Simulation summary

amorphous Si3N4 film surface with NH2 and NH site densities of 4.3 and 4.3 nm⁻², respectively, reaction N-H* + Ru(EtCp)2 → N-Ru(EtCp)* + EtCpH (Ru(EtCp)2 = bis(ethylcyclopentadienyl)ruthenium) at a full inhibitor layer of benzotriazole (bound by benzotriazole + NH2* → C6H4N3* + NH3; 3.4 per nm²), 1.16 nm² cell by optB88-vdW//r²SCAN+rVV10 (remark: not checked against measurements; a structure isn't fully relaxed; from a constrained structure, not a true saddle; its edge-sharing tetrahedra may be unusually reactive; one patch of a glass that a learned potential made; the slab has a lower form) → apparent activation energy relative to the separated reactants 5.43 eV, reaction barrier from the adsorbed state 6.36 eV, ETS(inhibited) − ETS(uninhibited), each at its best site 4.14 eV
amorphous SiO2 with 4.1 OH per nm², reaction [C2F3O2]* + Ru(EtCp)2 → EtCp* + [C2F3O2]Ru(EtCp) (Ru(EtCp)2 = bis(ethylcyclopentadienyl)ruthenium) at a full inhibitor layer of CF3COOH (bound by CF3COOH + OH* → C2O2F3* + H2O; 3.4 per nm²), 1.45 nm² cell by r²SCAN+rVV10 (remark: not checked against measurements; from a constrained structure, not a true saddle; one patch of a glass that a learned potential made; the slab has a lower form) → apparent activation energy relative to the separated reactants 2.56 eV
amorphous Al2O3 surface bearing 7.2 OH groups per nm², reaction [C2H5O]* + Ru(tmm)(CO)3 → [C2H5O]Ru(tmm)(CO)2* + CO (Ru(tmm)(CO)3 = tricarbonyl(trimethylenemethane)ruthenium) at a full inhibitor layer of ethanol (bound by EtOH + OH* → C2H5O* + H2O; 5.4 per nm²), less one molecule per cell,, 1.11 nm² cell by HSE06-D3(BJ)//r²SCAN+rVV10 (remark: not checked against measurements; a spectator ligand has slipped on or left its metal; from a constrained structure, not a true saddle; one patch of a glass that a learned potential made; the slab has a lower form; the true top may be higher) → apparent activation energy relative to the separated reactants 1.69 eV, reaction barrier from the adsorbed state 2.45 eV
bare W(110), reaction [C2H6N]* + HfCp2Me2 → Me* + [C2H6N]Hf(C5H5)2Me (HfCp2Me2 = bis(cyclopentadienyl)dimethylhafnium) at a full inhibitor layer of bis(dimethylamino)dimethylsilane (bound by SiMe2(NMe2)2 → SiC4H12N* + C2H6N*; 1.3 per nm²), 1.48 nm² cell by r²SCAN+rVV10 (remark: not checked against measurements) → apparent activation energy relative to the separated reactants 1.36 eV, reaction barrier from the adsorbed state 2.12 eV, energy of the adsorbed products relative to the separated reactants -0.55 eV, E(separated products) − E(separated reactants) 0.26 eV
amorphous HfO2 with 6.7 OH per nm², reaction O-H* + HfCl4 → O-HfCl3* + HCl at a full inhibitor layer of butanethiol (bound by BuSH + OH* → C4H9S* + H2O; 3.3 per nm²), 1.19 nm² cell by rev-vdW-DF2//r²SCAN+rVV10 (remark: not checked against measurements; from a constrained structure, not a true saddle; one patch of a glass that a learned potential made) → apparent activation energy relative to the separated reactants -0.54 eV, reaction barrier from the adsorbed state 0.70 eV, ETS(inhibited) − ETS(uninhibited), each at its best site 0.78 eV
clean Ru(0001) surface, reaction [C5H14NSi]* + Ru(EtCp)(dmpd) → dmpd* + [C5H14NSi]Ru(EtCp)* (Ru(EtCp)(dmpd) = (2,4-dimethylpentadienyl)(ethylcyclopentadienyl)ruthenium) at a full inhibitor layer of (dimethylamino)trimethylsilane (bound by SiMe3(NMe2) → SiC5H14N* + ½ H2; 1.9 per nm²), 1.57 nm² cell by rev-vdW-DF2//r²SCAN+rVV10 (remark: not checked against measurements; from a constrained structure, not a true saddle) → apparent activation energy relative to the separated reactants 4.16 eV, reaction barrier from the adsorbed state 4.76 eV
clean Cu(111) surface, reaction [C4H10N]* + HfCp(NMe2)3 → NMe2* + [C4H10N]Hf(C5H5)(NMe2)2 (HfCp(NMe2)3 = (cyclopentadienyl)tris(dimethylamido)hafnium) at a full inhibitor layer of butylamine (bound by BuNH2 → C4H10N* + ½ H2; 6.1 per nm²), 1.48 nm² cell by optB88-vdW//r²SCAN+rVV10 (remark: not checked against measurements; a surface atom is drawn up, over an unknown barrier; an inhibitor lifts off the surface, over an unknown barrier; from a constrained structure, not a true saddle) → apparent activation energy relative to the separated reactants 2.09 eV, reaction barrier from the adsorbed state 2.75 eV